Calculated properties

Compound	Theory	Result
I4_1/amd YSi2 (001) on a P4_2/mnm FeF2 (001) substrate	r2SCAN+rVV10	minimum interfacial distance 2.23 Å; dipole-induced potential shift at the interface 0.88 eV
Pnma NiGe(001) on P63/mmc WSe2(0001)	r2SCAN+rVV10	minimum interfacial distance 2.89 Å; dipole-induced potential shift at the interface 0.28 eV
I4/mmm Mn2Au (001) on a Pcca BiGaO3 (001) substrate	r2SCAN+rVV10	minimum interfacial distance 1.90 Å; dipole-induced potential shift at the interface -0.68 eV
Cmcm Ca3VN3 (010) on a P4_12_12 SiO2 (101) substrate	r2SCAN+rVV10	minimum interfacial distance 2.00 Å; dipole-induced potential shift at the interface -3.99 eV
Fd-3m ScNi2(110) on Pm-3m LaAlO3(110)	r2SCAN+rVV10	minimum interfacial distance 1.83 Å; dipole-induced potential shift at the interface 0.94 eV
Pm-3m CuAu3 (100) on a F-43m GaSb (100) substrate	r2SCAN+rVV10	minimum interfacial distance 2.54 Å; dipole-induced potential shift at the interface 0.79 eV
Pm-3n Mo3Ga (110) on a R-3m KLuS2 (10-14) substrate	r2SCAN+rVV10	minimum interfacial distance 2.38 Å; dipole-induced potential shift at the interface 1.07 eV
R-3m PdCoO2(0001) on P63mc BeO(11-20)	r2SCAN+rVV10	minimum interfacial distance 2.11 Å; dipole-induced potential shift at the interface 0.44 eV
Pm-3m HfIr3 (100) on a P4mm BaTiO3 (100) substrate	r2SCAN+rVV10	minimum interfacial distance 2.07 Å; dipole-induced potential shift at the interface 0.33 eV
I4/mcm CoSn2 (110) on a P-3m1 BaMg2As2 (0001) substrate	r2SCAN+rVV10	minimum interfacial distance 2.56 Å; dipole-induced potential shift at the interface 0.91 eV
Cmmm Ta5B6 (010) on a R-3m BaTiF6 (10-10) substrate	r2SCAN+rVV10	minimum interfacial distance 2.10 Å
P41212 Ti5Si4(001) on F-43m ThNiSn(100)	r2SCAN+rVV10	minimum interfacial distance 2.33 Å; dipole-induced potential shift at the interface -0.34 eV
Fm-3m Fe3Si (111) on a Fm-3m SrPo (100) substrate	r2SCAN+rVV10	minimum interfacial distance 2.85 Å; dipole-induced potential shift at the interface 1.61 eV
Fd-3m Pd13Te3 (100) on a Cmce KO (010) substrate	r2SCAN+rVV10	minimum interfacial distance 2.13 Å; dipole-induced potential shift at the interface 2.78 eV
Cmcm VB (010) on a F-43m InSb (100) substrate	r2SCAN+rVV10	minimum interfacial distance 2.65 Å; dipole-induced potential shift at the interface 0.32 eV
Fm-3m Pb (100) on a P4_2/mmc PtS (101) substrate	r2SCAN+rVV10	minimum interfacial distance 2.84 Å; dipole-induced potential shift at the interface -1.41 eV